DFT results

formula  space group  system  theory  result
PdLaMg2(100) surface  Cmcm  10.7 Å slab  DFT (r2SCAN)  N(E) within ~0.2 eV of EF 0.729 states/eV per atom
PdIn  -  (001) film, about 10 Å thick  DFT-PBEsol  N(E) within ~0.2 eV of EF 0.345 states/eV per atom
Ni2PdCo2(110) surface  I4/mmm  5.4 Å slab  DFT-PBEsol  N(E) within ~0.2 eV of EF 1.506 states/eV per atom; DOS spin polarization near EF -75.50 %; largest local spin magnetic moment μ_spin 2.002 μB
PtIr2Sc4  R-3m  -  DFT (r2SCAN)  N(E) within ~0.2 eV of EF 0.510 states/eV per atom